Computed values

orthorhombic PtAlO4 in Cmmm | HSEsol | density of electronic states g(E) within roughly 0.2 eV on either side of the Fermi level: 0.320 states/eV per atom
orthorhombic Ta2NbAsP2 in Amm2 | optB88-vdW | density of electronic states g(E) within roughly 0.2 eV on either side of the Fermi level: 0.180 states/eV per atom